Simulation summary

When an O atom (bonded to 3 In and 1 Ga; 3.23 Å from the defect) at an O vacancy (charge 0; the missing O was bonded to 2 In and 1 Ga; nearest metals Ga at 1.6 Å, In at 1.8 Å, In at 2.4 Å, Ga at 3.3 Å and Zn at 3.4 Å) in InGaZnO4 quenched into the amorphous state at 3 K ps⁻¹ is calculated with LAK on r²SCAN geometries (remark: such values missed their lab check; a learned potential made the glass), the quadrupole coupling C_Q of ¹⁷O is 3.99 MHz.